β-ZrF4(100), reaction Zr* + F* + H2O(g) → Zr(OH)* + HF(g) at a top Zr atom (originally bonded to 6 F), 1.54 nm² cell by HSE06-D3(BJ)//r2SCAN+rVV10 (remark: not checked against measurements) -> ΔE of ligand uptake 0.22 eV